DFT results

Compound & System & Functional & Remark & Result \\
\hline
[Ir(C3H4N2)(H2O)5]³⁺(aq) & octahedral, singlet, ligand bound by 1 ring N, protonated at ring N; ligand, in any protonation state: pyrazole & B3LYP-D4/C-PCM with no outer waters & - & O-H bond length of the most positive H 0.976 Å; zero-point energy 536.8 kJ/mol; coordination number of Ir 6 \\
the reaction Ir(MeCp)(cod)* → Ir(cyclo[C(CH2)CHCHCHCH])(cod)* + H* on Ir(211) precovered with 1.1 (MeCp) per nm² & 1.82 nm² cell, cod: 1,5-cyclooctadiene & rev-vdW-DF2 & this method missed its lab check on clean surfaces' barriers & energy of the transition state relative to the gas-phase reactant -3.37 eV \\
(2×1)-reconstructed Si0.5Ge0.5(100) surface with each dimer atom capped by a single hydrogen atom & reaction Si-H* + Ti(NMe2)4 → Si-Ti(NMe2)3* + HNMe2 (ligand exchange on a hydrogen-ended surface), 1.22 nm² cell & HSE06-D3(BJ)//r²SCAN+rVV10 & not checked against measurements; one random arrangement of the alloy & adsorption energy before reaction (negative if bound) -0.79 eV; reaction energy (from the separated reactants to the separated products) -0.41 eV; reaction energy (from the separated reactants to the adsorbed products, before desorption) -0.51 eV; desorption energy of the gaseous product 0.10 eV \\
P42/nmc-phase ZrO2 (tetragonal) & clamped to the polar phase's (101) plane at +2% biaxial strain, in its own lowest orientation & DFT-LDA & the same calculation in r2SCAN+rVV10 missed its lab check & energy relative to the polar Pca21 film 6.9 meV per formula unit \\